Computed values

According to PET-MAD-S 1.6 (machine-learned potential), Hf2Zr3Ti3Si8 (#25) (remark: without LO-TO splitting) has a top optical phonon of 380 cm⁻¹.

At the DFT-PBEsol level, In2Ga2AlP5 (#160) (under biaxial strain of -3.6% in the (0001) plane) shows a mean electron mass of 0.35 electron masses.

According to DFT-PBEsol, TaGeSi (P4mm) has a volume of 15.1 Å³ per atom.

At the DFT-HSE06 level, CdHgSeTe (P3m1) (-1.5% uniaxial strain along [0001]) shows a calculated smallest direct gap of 0.304 eV.

According to DFT-r2SCAN, RbO (#216) (remark: doubtful) has an energy of formation of -0.28 eV per atom. As measured, Rb2O2 (Immm) has a formation enthalpy of -472 kJ/mol (298 K).

According to DFT-PBE, MoRuN (I-4m2) (at 8 GPa) has a density of states within about 0.2 eV of the Fermi level of 0.808 states/eV per atom.

According to SevenNet-l3i5 (machine-learned potential), In4SbAs3 (P3m1) (+1.6% biaxial strain in the (0001) plane) has a volume of 31.8 Å³ per atom.

According to DFT-PBEsol, ScSi2TaO8 (#119) (under biaxial strain of +1.5% in the (110) plane) has a calculated band gap of 3.51 eV.

At the r2SCAN+rVV10 level, Ru2IrNi (P-6m2) shows a density of states within about 0.2 eV of the Fermi level of 0.983 states/eV per atom.

According to DFT (LDA), Cu2NiAg (F-43m) has a density of states within about 0.2 eV of the Fermi level of 0.418 states/eV per atom and a mean Fermi velocity of 6.307 10⁵ m/s.

According to DFT-PBEsol, silver zinc tin sulfide (#121) ([110], [001] shear strain component = +5.4%) has an energy relative to the unstrained cell of 4.602 meV/atom and a shear stress of 1.210 GPa.

At the rev-vdW-DF2 level, SnZnS2 (#160) (under biaxial strain of +2.4% in the (0001) plane) shows a lattice constant a of 3.926 Å, a lattice constant c of 22.90 Å, a density of 4.045 g/cm³, a mean distance to the nearest neighbour of 2.467 Å, a shortest distance from S to its first shell of neighbours of 2.294 Å and a longest distance from S to its first shell of neighbours of 2.640 Å.